1. gallium-doped wurtzite AlN (66.7% of cation sites), stress-free, one quasi-random Ga32Al16N48 cell: r²SCAN+rVV10 mean Born effective charge of Ga (perpendicular to c) 2.60 e, mean Born effective charge of Ga (along c) 2.73 e, mean Born effective charge of Al (perpendicular to c) 2.58 e, mean Born effective charge of Al (along c) 2.71 e, mean Born effective charge of N (perpendicular to c) -2.59 e, mean Born effective charge of N (along c) -2.72 e